| Formula | Space group | Case | Theory | Result |
|---|---|---|---|---|
| monoclinic Sb2O2(Se2O5)(SeO3)2 | Pc, no. 7 | antimony-121 Mössbauer spectra | DFT (r2SCAN) | site-averaged isomer shift δ_IS (rel. to InSb) 8.49 mm/s |
| orthorhombic RbCa2GaO4 | Cmcm, no. 63 | - | DFT (r2SCAN) | splitting of the top two valence bands 0.00 eV |
| tetragonal CaCo2Ga2B | P4/mmm, no. 123 | - | DFT (r2SCAN) | atomic volume 14 Å^3/atom |
| orthorhombic YbCl2 (ytterbium(II) chloride) | Pbca, no. 61 | - | DFT (r2SCAN) | pressure derivative of the band gap 101 meV/GPa; calculated change in band gap per unit volumetric strain -3.71 eV; calculated direct band gap deformation potential ∂E_g,dir/∂ln V -3.70 eV; incompressibility K 36.6 GPa |